DFT results

Compound & Symmetry & System & Method & Result & measured \\
\hline
BeB2CN4 & I-42m & temperature: 300 & r2SCAN & max. principal κ$_{L}$ (300 K, BTE, r2SCAN) 521.09 W m-1 K-1; κ$_{L}$ (avg., isotopically pure, 300 K, r2SCAN-BTE) 653.01 W m-1 K-1; 4ph scattering rate Γ$_{4ph}$ normalised by the total rate for heat-carrying modes at 300 K (BTE with r2SCAN force constants) 0.8 %; phonon mean free path at which the normalized cumulative κ$_{L}$ reaches 0.5 (BTE with r2SCAN, T = 300 K) 271.2 nm; κ$_{L}$ along a at 300 K (BTE, r2SCAN) 521.09 W m-1 K-1; phonon thermal conductivity along b at 300 K from r²SCAN Boltzmann transport calculations 521.09 W m-1 K-1 & - \\
Cs$_{4}$PbGe$_{3}$ & P-43n & temperature: 300 & r2SCAN & max. principal κ$_{L}$ (300 K, BTE, r2SCAN) 0.21 W m-1 K-1; κ$_{L}$ (avg., isotopically pure, 300 K, r2SCAN-BTE) 0.21 W m-1 K-1; 4ph scattering rate Γ$_{4ph}$ normalised by the total rate for heat-carrying modes at 300 K (BTE with r2SCAN force constants) 8.2 %; phonon mean free path at which the normalized cumulative κ$_{L}$ reaches 0.5 (BTE with r2SCAN, T = 300 K) 19.3 nm; κ$_{L}$ along a at 300 K (BTE, r2SCAN) 0.21 W m-1 K-1; phonon thermal conductivity along b at 300 K from r²SCAN Boltzmann transport calculations 0.21 W m-1 K-1 & - \\
Mg$_{6}$As$_{3}$P & P-3m1 & temperature: 300 & r2SCAN+rVV10 & max. principal κ$_{L}$ (300 K, BTE, r2SCAN) 1.39 W m-1 K-1; κ$_{L}$ (avg., isotopically pure, 300 K, r2SCAN-BTE) 1.30 W m-1 K-1; 4ph scattering rate Γ$_{4ph}$ normalised by the total rate for heat-carrying modes at 300 K (BTE with r2SCAN force constants) 18.5 %; phonon mean free path at which the normalized cumulative κ$_{L}$ reaches 0.5 (BTE with r2SCAN, T = 300 K) 14.3 nm; κ$_{L}$ along a at 300 K (BTE, r2SCAN) 1.24 W m-1 K-1; phonon thermal conductivity along b at 300 K from r²SCAN Boltzmann transport calculations 1.24 W m-1 K-1 & - \\
CeOBr$_{2}$ & P6$_{3}$/mmc & - & r2SCAN+rVV10 & max. principal κ$_{L}$ (300 K, BTE, r2SCAN) 4.56 W m-1 K-1 & - \\
YTa$_{3}$N$_{6}$ & P2$_{1}$/m & - & r2SCAN & max. principal κ$_{L}$ (300 K, BTE, r2SCAN) 4.87 W m-1 K-1; phonon thermal conductivity divided by linear expansion coefficient at 300 K from r2SCAN 0.33 MW/m & - \\
LiCu$_{2}$VS$_{4}$ & P-42m & temperature: 300 & r2SCAN & max. principal κ$_{L}$ (300 K, BTE, r2SCAN) 10.05 W m-1 K-1; κ$_{L}$ (avg., isotopically pure, 300 K, r2SCAN-BTE) 8.06 W m-1 K-1; 4ph scattering rate Γ$_{4ph}$ normalised by the total rate for heat-carrying modes at 300 K (BTE with r2SCAN force constants) 15.6 %; phonon mean free path at which the normalized cumulative κ$_{L}$ reaches 0.5 (BTE with r2SCAN, T = 300 K) 80.3 nm; κ$_{L}$ along a at 300 K (BTE, r2SCAN) 10.05 W m-1 K-1; phonon thermal conductivity along b at 300 K from r²SCAN Boltzmann transport calculations 10.05 W m-1 K-1 & - \\
Ag$_{2}$MgGeTe$_{4}$ & I-42m & temperature: 300 & r2SCAN & max. principal κ$_{L}$ (300 K, BTE, r2SCAN) 1.22 W m-1 K-1; κ$_{L}$ (avg., isotopically pure, 300 K, r2SCAN-BTE) 1.11 W m-1 K-1; 4ph share of heat-carrying phonon scattering at T = 300 K in r2SCAN 25 %; phonon mean free path at which the normalized cumulative κ$_{L}$ reaches 0.5 (BTE with r2SCAN, T = 300 K) 23.2 nm; κ$_{L}$ along a at 300 K (BTE, r2SCAN) 1.22 W m-1 K-1; phonon thermal conductivity along b at 300 K from r²SCAN Boltzmann transport calculations 1.22 W m-1 K-1 & - \\
Cs$_{6}$TlGaSb$_{4}$ & P2$_{1}$/m & temperature: 300 & r2SCAN & max. principal κ$_{L}$ (300 K, BTE, r2SCAN) 0.21 W m-1 K-1; κ$_{L}$ (avg., isotopically pure, 300 K, r2SCAN-BTE) 0.18 W m-1 K-1; 4ph scattering rate Γ$_{4ph}$ normalised by the total rate for heat-carrying modes at 300 K (BTE with r2SCAN force constants) 17.0 %; phonon mean free path at which the normalized cumulative κ$_{L}$ reaches 0.5 (BTE with r2SCAN, T = 300 K) 7.3 nm; κ$_{L}$ along a at 300 K (BTE, r2SCAN) 0.18 W m-1 K-1; phonon thermal conductivity along b at 300 K from r²SCAN Boltzmann transport calculations 0.21 W m-1 K-1 & - \\
TlCuHfSe3 & Cmcm & temperature: 300 & r2SCAN+rVV10 & max. principal κ$_{L}$ (300 K, BTE, r2SCAN) 1.82 W m-1 K-1; κ$_{L}$ (avg., isotopically pure, 300 K, r2SCAN-BTE) 1.21 W m-1 K-1; 4ph scattering rate Γ$_{4ph}$ normalised by the total rate for heat-carrying modes at 300 K (BTE with r2SCAN force constants) 17.6 %; phonon mean free path at which the normalized cumulative κ$_{L}$ reaches 0.5 (BTE with r2SCAN, T = 300 K) 6.0 nm; κ$_{L}$ along a at 300 K (BTE, r2SCAN) 1.82 W m-1 K-1; phonon thermal conductivity along b at 300 K from r²SCAN Boltzmann transport calculations 0.53 W m-1 K-1 & - \\
InS (indium monosulfide) & Pbca & temperature: 300 & r2SCAN & max. principal κ$_{L}$ (300 K, BTE, r2SCAN) 7.09 W m-1 K-1; κ$_{L}$ (avg., isotopically pure, 300 K, r2SCAN-BTE) 5.55 W m-1 K-1; 4ph scattering rate Γ$_{4ph}$ normalised by the total rate for heat-carrying modes at 300 K (BTE with r2SCAN force constants) 7.0 %; phonon mean free path at which the normalized cumulative κ$_{L}$ reaches 0.5 (BTE with r2SCAN, T = 300 K) 161.4 nm; κ$_{L}$ along a at 300 K (BTE, r2SCAN) 4.22 W m-1 K-1; phonon thermal conductivity along b at 300 K from r²SCAN Boltzmann transport calculations 5.29 W m-1 K-1 & - \\
In4Se3 & Pnnm & temperature: 300 & r2SCAN+rVV10 & max. principal κ$_{L}$ (300 K, BTE, r2SCAN) 1.23 W m-1 K-1; κ$_{L}$ (avg., isotopically pure, 300 K, r2SCAN-BTE) 0.85 W m-1 K-1; 4ph scattering rate Γ$_{4ph}$ normalised by the total rate for heat-carrying modes at 300 K (BTE with r2SCAN force constants) 15.0 %; phonon mean free path at which the normalized cumulative κ$_{L}$ reaches 0.5 (BTE with r2SCAN, T = 300 K) 30.3 nm; κ$_{L}$ along a at 300 K (BTE, r2SCAN) 0.55 W m-1 K-1; phonon thermal conductivity along b at 300 K from r²SCAN Boltzmann transport calculations 0.75 W m-1 K-1 & thermal conductivity = 1 W/(m K) (polycrystal, 298 K, spark plasma sintered, micron-sized grains) \\
Be$_{3}$SiAs$_{2}$Se$_{2}$ & P-4m2 & temperature: 300, grain: 20 & r2SCAN & max. principal κ$_{L}$ (300 K, BTE, r2SCAN) 90.45 W m-1 K-1; κ$_{L}$ (avg., isotopically pure, 300 K, r2SCAN-BTE) 120.75 W m-1 K-1; 4ph scattering rate Γ$_{4ph}$ normalised by the total rate for heat-carrying modes at 300 K (BTE with r2SCAN force constants) 8.6 %; phonon mean free path at which the normalized cumulative κ$_{L}$ reaches 0.5 (BTE with r2SCAN, T = 300 K) 155.6 nm; κ$_{L}$ along a at 300 K (BTE, r2SCAN) 90.45 W m-1 K-1; phonon thermal conductivity along b at 300 K from r²SCAN Boltzmann transport calculations 90.45 W m-1 K-1 & - \\